We ran SevenNet-0 (machine-learned potential) on Ca5CrNi2O8 (P4/mmm) and found that its c44 is 55.28 GPa, its ν_VRH is 0.300, its polycrystalline longitudinal sound velocity is 7.114 km s⁻¹, its transverse sound velocity v_t of the polycrystalline aggregate is 3.802 km s⁻¹ and its elastic-constant Debye temperature T_D is 544.4 K.